antipolar orthorhombic (Pbca) HfO2 with S on 3.12% of the anion sites, stress-free, Hf32O62S2 cell
functional: HSE06 on r2SCAN+rVV10 geometries
remark: not checked against measurements
calculated band gap (counting any defect levels): 4.88 eV

perovskite-type SrZrO₃ with 1 Zr atom and 2 O atoms removed from a cell of 8 formula units, lowest arrangement found, stress-free, space group P1
functional: DD-PBE0 on r2SCAN+rVV10 geometries
remark: not checked against measurements; the perovskite cell is partly reconstructed
calculated band gap: 5.39 eV